DFT results

Crystal & Space group & Case & Theory & Result & experiment \\
\hline
Hf$_2$Ir$_6$B & Fm-3m & - & r²SCAN & density 19.39 g/cm³; energy above competing phases -133 meV/atom; cohesive energy 7.77 eV/atom; states at Fermi level 0.34 per eV per atom & - \\
SrMn$_3$O$_4$ & Cm & - & r2SCAN+U & density 4.78 g/cm³; energy above competing phases 55 meV/atom & - \\
SrSc$_2$TiS$_6$ & P-31m & - & r²SCAN & density 2.78 g/cm³; cohesive energy 5.27 eV/atom & - \\
Mo$_3$O$_5$ & P-3c1 & - & r2SCAN+U & density 6.53 g/cm³; energy above competing phases 48 meV/atom & - \\
AuCr2SbO4 & P1 & - & r2SCAN+U+rVV10 & density 7.36 g/cm³; energy above competing phases 235 meV/atom & - \\
CoSb$_2$Te$_5$ & R-3m & - & r2SCAN+rVV10 & density 6.92 g/cm³; energy above competing phases 72 meV/atom; cohesive energy 2.97 eV/atom; states at Fermi level 0.20 per eV per atom & - \\
NiGa$_2$ZrN$_4$ & Cm & - & r²SCAN & density 6.17 g/cm³; energy above competing phases 127 meV/atom; cohesive energy 5.12 eV/atom & - \\
ordered Cd$_{0.2}$Zn$_{0.8}$O & I4/mmm & - & r²SCAN & density 6.09 g/cm³; energy above competing phases 266 meV/atom; cohesive energy 3.41 eV/atom; states at Fermi level 0.04 per eV per atom & - \\
PdTaO3(BO3) & P-3 & - & r²SCAN & density 6.39 g/cm³; energy above competing phases 114 meV/atom; cohesive energy 5.91 eV/atom & - \\
Li$_2$GeIrO$_6$ & R3 & - & r²SCAN & density 6.71 g/cm³; energy above competing phases 94 meV/atom; cohesive energy 4.59 eV/atom & - \\
CeBN & Cmcm & - & r²SCAN & density 7.20 g/cm³; energy above competing phases -7 meV/atom; cohesive energy 6.33 eV/atom; states at Fermi level 0.64 per eV per atom & - \\
SrCoMoN$_3$ & P-1 & - & r2SCAN+rVV10 & density 5.36 g/cm³; energy above competing phases 107 meV/atom; cohesive energy 5.17 eV/atom & - \\
GaTa$_3$N$_6$ & P1 & - & r²SCAN & density 9.28 g/cm³; energy above competing phases 66 meV/atom; cohesive energy 6.63 eV/atom & - \\
AuScO & P-1 & - & r2SCAN+rVV10 & density 9.80 g/cm³; energy above competing phases 96 meV/atom; cohesive energy 6.01 eV/atom; states at Fermi level 0.18 per eV per atom & - \\
FeCrTe5 & Pnnm & - & r2SCAN+rVV10 & density 7.17 g/cm³; energy above competing phases 30 meV/atom; cohesive energy 3.21 eV/atom & - \\
Fe$_2$Al$_7$Si$_2$ & P2$_1$/c & - & r²SCAN & density 3.78 g/cm³; energy above competing phases 35 meV/atom; cohesive energy 4.13 eV/atom; states at Fermi level 0.24 per eV per atom & - \\
LaYSnSe$_5$ & Pmc2$_1$ & nonmagnetic calculation & r2SCAN+rVV10 & density 6.23 g/cm³; cohesive energy 4.78 eV/atom; states at Fermi level 0.035 per eV per atom & - \\
V$_2$MoO$_7$ & P4mm & - & r2SCAN+U+rVV10 & density 4.06 g/cm³; energy above competing phases 137 meV/atom & - \\
Fr$_2$TlSb & Fm-3m & - & r²SCAN & density 6.74 g/cm³; energy above competing phases 262 meV/atom & - \\
BiHg3TeS3Br & P63mc & - & r2SCAN+rVV10 & density 7.33 g/cm³; cohesive energy 2.32 eV/atom & - \\
NbCrP$_3$ & Pmc2$_1$ & - & r2SCAN+rVV10 & density 5.35 g/cm³; energy above competing phases 136 meV/atom; cohesive energy 4.81 eV/atom; states at Fermi level 0.18 per eV per atom & - \\
CaSeO$_4$ & Ima2 & - & r²SCAN & density 3.25 g/cm³; energy above competing phases 457 meV/atom; cohesive energy 4.02 eV/atom & CaSeO4 (tetragonal, I41/a): density 3.93 g/cm³ \\
Mn$_4$Ir$_3$Al & P4/mmm & - & r²SCAN & density 12.36 g/cm³; energy above competing phases 38 meV/atom; cohesive energy 5.27 eV/atom; states at Fermi level 0.19 per eV per atom & - \\
SrZr3CS5 & P2/m & - & r²SCAN & density 4.26 g/cm³; energy above competing phases 139 meV/atom; cohesive energy 5.81 eV/atom; states at Fermi level 0.35 per eV per atom & - \\